DFT results

| Compound | Space group | Method | Result |
|---|---|---|---|
| Rb2AuTaS4 | Fddd | r2SCAN+rVV10 | n-type DOS effective mass 1.5 m0; electron effective density of states (Nc) at room temperature 4.4e+19 cm⁻³; energy of the next conduction band above the lowest one 0.07 eV; effective hole mass 1.3 m0; hole DOS effective mass 2.2 m0; hole effective density of states (Nv) at room temperature 8.1e+19 cm⁻³ |
| NaSbH2Cl8 | C2/m | r2SCAN+rVV10 | n-type DOS effective mass 3.6 m0; electron effective density of states (Nc) at room temperature 1.7e+20 cm⁻³; energy of the next conduction band above the lowest one 3.49 eV; effective hole mass 6.1 m0; hole DOS effective mass 5.8 m0; hole effective density of states (Nv) at room temperature 3.5e+20 cm⁻³ |
| Na3HoI6 | C2 | r2SCAN+rVV10 | n-type DOS effective mass 2.6 m0; electron effective density of states (Nc) at room temperature 1.1e+20 cm⁻³; energy of the next conduction band above the lowest one 0.08 eV; effective hole mass 1.7 m0; hole DOS effective mass 2.7 m0; hole effective density of states (Nv) at room temperature 1.1e+20 cm⁻³ |
| RbPoO2(OH) | P-1 | r2SCAN | n-type DOS effective mass 1.2 m0; electron effective density of states (Nc) at room temperature 3.2e+19 cm⁻³; energy of the next conduction band above the lowest one 0.71 eV; effective hole mass 2.3 m0; hole DOS effective mass 3.0 m0; hole effective density of states (Nv) at room temperature 1.3e+20 cm⁻³ |
| C16H18Cu3N2O18P4 | P-1 | r2SCAN+rVV10 | n-type DOS effective mass 17 m0; electron effective density of states (Nc) at room temperature 1.8e+21 cm⁻³; spacing of the two lowest conduction bands in the spin channel of the CBM 0.00 eV; hole DOS effective mass 19 m0; hole effective density of states (Nv) at room temperature 2.1e+21 cm⁻³; splitting between the top valence band and the next same-spin band 0.00 eV |
| NaLi2CuF6 | R3 | r2SCAN | n-type DOS effective mass 21 m0; electron effective density of states (Nc) at room temperature 2.4e+21 cm⁻³; spacing of the two lowest conduction bands in the spin channel of the CBM 0.01 eV; effective hole mass 34 m0; hole DOS effective mass 25 m0; hole effective density of states (Nv) at room temperature 3.1e+21 cm⁻³ |
| Ba3GaSb3 | Cmce | r2SCAN+rVV10 | n-type DOS effective mass 0.50 m0; electron effective density of states (Nc) at room temperature 8.7e+18 cm⁻³; energy of the next conduction band above the lowest one 0.25 eV; effective hole mass 0.53 m0; hole DOS effective mass 0.62 m0; hole effective density of states (Nv) at room temperature 1.2e+19 cm⁻³ |
| Na4Ru(NO2)6·H2O | C2/c | r2SCAN | n-type DOS effective mass 3.7 m0; electron effective density of states (Nc) at room temperature 1.8e+20 cm⁻³; energy of the next conduction band above the lowest one 0.01 eV; effective hole mass 37 m0; hole DOS effective mass 17 m0; hole effective density of states (Nv) at room temperature 1.8e+21 cm⁻³ |
| Rb3H3P2O8 | C2/m | r2SCAN | n-type DOS effective mass 0.48 m0; electron effective density of states (Nc) at room temperature 8.3e+18 cm⁻³; energy of the next conduction band above the lowest one 1.99 eV; effective hole mass 6.9 m0; hole DOS effective mass 13 m0; hole effective density of states (Nv) at room temperature 1.2e+21 cm⁻³ |
| BaTi2F11 | Ima2 | r2SCAN | n-type DOS effective mass 21 m0; electron effective density of states (Nc) at room temperature 2.4e+21 cm⁻³; spacing of the two lowest conduction bands in the spin channel of the CBM 0.00 eV; energy offset to the CBM of the other spin channel 3.40 eV; effective hole mass 10 m0; hole DOS effective mass 8.9 m0 |
| Li3Fe3CrO8 | C2/m | r2SCAN+U | n-type DOS effective mass 4.3 m0; electron effective density of states (Nc) at room temperature 2.2e+20 cm⁻³; spacing of the two lowest conduction bands in the spin channel of the CBM 1.21 eV; energy offset to the CBM of the other spin channel 1.22 eV; effective hole mass 1.7 m0; hole DOS effective mass 2.3 m0 |
| lithium iodide | P63/mmc | r2SCAN+rVV10 | n-type DOS effective mass 1.6 m0; electron effective density of states (Nc) at room temperature 5.1e+19 cm⁻³; energy of the next conduction band above the lowest one 0.02 eV; effective hole mass 1.7 m0; hole DOS effective mass 4.9 m0; hole effective density of states (Nv) at room temperature 2.7e+20 cm⁻³ |
| Tl2NpI4Br2 | C2/m | r2SCAN+rVV10 | n-type DOS effective mass 11 m0; electron effective density of states (Nc) at room temperature 8.7e+20 cm⁻³; spacing of the two lowest conduction bands in the spin channel of the CBM 0.01 eV; effective hole mass 3.6 m0; hole DOS effective mass 4.3 m0; hole effective density of states (Nv) at room temperature 2.2e+20 cm⁻³ |
| MgB2S4 | P21/c | r2SCAN | n-type DOS effective mass 2.8 m0; electron effective density of states (Nc) at room temperature 1.2e+20 cm⁻³; energy of the next conduction band above the lowest one 0.00 eV; effective hole mass 1.5 m0; hole DOS effective mass 2.7 m0; hole effective density of states (Nv) at room temperature 1.1e+20 cm⁻³ |
| MgThN2 | Pnma | r2SCAN | n-type DOS effective mass 0.60 m0; electron effective density of states (Nc) at room temperature 1.2e+19 cm⁻³; energy of the next conduction band above the lowest one 0.83 eV; effective hole mass 1.2 m0; hole DOS effective mass 2.4 m0; hole effective density of states (Nv) at room temperature 9.1e+19 cm⁻³ |
| Al2BiSb | I-42d | r2SCAN+rVV10 | n-type DOS effective mass 0.075 m0; electron effective density of states (Nc) at room temperature 5.2e+17 cm⁻³; energy of the next conduction band above the lowest one 0.12 eV; effective hole mass 0.36 m0; hole DOS effective mass 1.1 m0; hole effective density of states (Nv) at room temperature 2.8e+19 cm⁻³ |
| lanthanum aluminium oxide | I4/mcm | r2SCAN | n-type DOS effective mass 0.58 m0; electron effective density of states (Nc) at room temperature 1.1e+19 cm⁻³; energy of the next conduction band above the lowest one 0.44 eV; effective hole mass 1.7 m0; hole DOS effective mass 2.6 m0; hole effective density of states (Nv) at room temperature 1e+20 cm⁻³ |
| BaAlNpO6 | P312 | r2SCAN | n-type DOS effective mass 12 m0; electron effective density of states (Nc) at room temperature 1.1e+21 cm⁻³; energy of the next conduction band above the lowest one 0.73 eV; effective hole mass 3.9 m0; hole DOS effective mass 5.3 m0; hole effective density of states (Nv) at room temperature 3.1e+20 cm⁻³ |
| phosphorus(III) chloride | Pnma | r2SCAN+rVV10 | n-type DOS effective mass 4.6 m0; electron effective density of states (Nc) at room temperature 2.5e+20 cm⁻³; energy of the next conduction band above the lowest one 0.00 eV; effective hole mass 2.0 m0; hole DOS effective mass 3.0 m0; hole effective density of states (Nv) at room temperature 1.3e+20 cm⁻³ |
| C7H2BrF4NO | P-1 | r2SCAN+rVV10 | n-type DOS effective mass 7.4 m0; electron effective density of states (Nc) at room temperature 5e+20 cm⁻³; energy of the next conduction band above the lowest one 0.00 eV; effective hole mass 5.4 m0; hole DOS effective mass 8.4 m0; hole effective density of states (Nv) at room temperature 6.1e+20 cm⁻³ |
| LaAuO | P4/nmm | r2SCAN | n-type DOS effective mass 1.4 m0; electron effective density of states (Nc) at room temperature 4.4e+19 cm⁻³; energy of the next conduction band above the lowest one 0.00 eV; effective hole mass 0.64 m0; hole DOS effective mass 1.3 m0; hole effective density of states (Nv) at room temperature 3.8e+19 cm⁻³ |
| C14H32I4P2Se2 | P-1 | r2SCAN+rVV10 | n-type DOS effective mass 14 m0; electron effective density of states (Nc) at room temperature 1.2e+21 cm⁻³; energy of the next conduction band above the lowest one 0.00 eV; effective hole mass 2.7 m0; hole DOS effective mass 5.6 m0; hole effective density of states (Nv) at room temperature 3.3e+20 cm⁻³ |
| Cs2TcBrCl5 | I4mm | r2SCAN+rVV10 | n-type DOS effective mass 4.9 m0; electron effective density of states (Nc) at room temperature 2.7e+20 cm⁻³; spacing of the two lowest conduction bands in the spin channel of the CBM 0.02 eV; effective hole mass 5.9 m0; hole DOS effective mass 8.9 m0; hole effective density of states (Nv) at room temperature 6.7e+20 cm⁻³ |
| RbBiHgF6 | P312 | r2SCAN | n-type DOS effective mass 16 m0; electron effective density of states (Nc) at room temperature 1.6e+21 cm⁻³; energy of the next conduction band above the lowest one 1.61 eV; effective hole mass 9.3 m0; hole DOS effective mass 16 m0; hole effective density of states (Nv) at room temperature 1.7e+21 cm⁻³ |